DFT results

one-shot HSE06 on r2SCAN+rVV10 orbitals and geometries run on free-standing ZrO2 slab (parent phase: tetragonal P42/nmc, orientation: (101), cation layers: 6), (hkl) relative to a 3.6 Å × 3.6 Å × 5.2 Å cell, 1 × 2 in-plane supercell, adsorbate-free, 2 Al on Zr sites with 1 V_O per 91 Å² cell, dopants one cation layer below the surface (remark: the same calculation in r2SCAN+rVV10 missed its lab check; includes a move of the O vacancy to the surface) finished: segregation energy relative to the film center (negative = favorable) = -0.518 eV per Al
PBEsol on r2SCAN+rVV10 geometries run on free-standing (110)-cut membrane of rutile-structured SnO2 (P42/mnm) comprising 6 cationic layers, 2×1 supercell, non-passivated, 2 Al_Sn and 1 V_O in each 43 Å² cell, dopants placed in the outermost cation layer (remark: the same calculation in r2SCAN+rVV10 missed its lab check) finished: segregation energy relative to the film center (negative = favorable) = -0.189 eV per Al
r2SCAN+rVV10 run on free-standing (-111) slab of monoclinic (P21/c) HfO2 with 6 cation layers, 2 H2O adsorbed per face, 2 Al for Hf and 1 O vacancy per 44 Å² cell, dopants in the outermost cation layer (remark: this method missed its lab check; includes a lasting rearrangement of the host) finished: segregation energy relative to the film center (negative = favorable) = -1.175 eV per Al